Q: What does r²SCAN+rVV10 give for the reaction Si-O + NH3 → Si-NH2 + H-O of one molecule with one Si-O bond in amorphous SiO2 of ordinary density, built by bond switching (at one 1.64 Å bond picked for a low product, with the attacked Si bonded to 4 O, and the leaving O to 2 Si at an angle of 143° to the bond) (remark: barely checked against measurements; the glass is a bond-switching model; probably about 0.2 eV too low, to judge by coupled cluster on molecules)?
A: The transition-state energy relative to the gas-phase molecule and pristine glass is 0.68 eV and the activation energy Ea from the lowest-energy pre-reaction state at the bond is 1.12 eV.

Q: What does rev-vdW-DF2 give for the reaction CH2NH2* → CH2* + NH2* on N/Ti-terminated TiN(100)?
A: The C-N bond length in the transition state (breaking bond) is 2.58 Å, the TS imaginary mode frequency with a frozen slab (absolute value) is 242 cm⁻¹, the Bader charge on the adsorbate in the transition state (net) is -0.91 e and the zero-point energy correction to the forward activation energy is -0.20 eV.